DFT results

r²SCAN run on rhombohedral samarium thorium uranium oxide (Sm2Th2UO10) (R-3m, no. 166), (0001) face finished: surface energy = 0.9 J/m²
r²SCAN run on orthorhombic Ti-Pd-In compound TiPd5In4(151) surface (Cmmm, no. 65) finished: surface energy = 1.0 J/m²
r²SCAN run on monoclinic titanium rhenium oxide (Ti5Re2O14) (P21/c, no. 14), (010) face finished: surface energy = 1.2 J/m²
r²SCAN run on hexagonal iron molybdenum nitride (FeMoN2) (P63/mmc, no. 194), (10-11) face finished: surface energy = 2.4 J/m²